{"formula": "Sc4ZrAg5", "sg": "No. 123", "xc": "PET-OMAD-S (machine-learned potential)", "lowest zone-center optical phonon frequency (negative if imaginary) [cm-1]": 50.48}
{"formula": "Mn7Sn", "sg": "No. 139", "xc": "MACE-MPA-0 (machine-learned potential)", "remark": "not the ground state", "lowest zone-center optical phonon frequency (negative if imaginary) [cm-1]": 71.55}